Computed values

compound & symmetry & system & method & frequency of the lowest Γ-point optical mode (negative values denote imaginary frequencies) [cm-1] \\
\hline
Na₄H₄TeS₃ & P1, No. 1 & - & PBEsol & 47.16 \\
L12 Pt3Ag & Pm-3m & -0.8% uniaxial strain along [001] & r2SCAN & 118.2 \\
MgCd₃SeTe₃ & R3m, No. 160 & - & HSE06 & 25.85 \\
TaNbW2C2 & P3m1 & - & MACE-MPA-0 (machine-learned potential) & 52.42 \\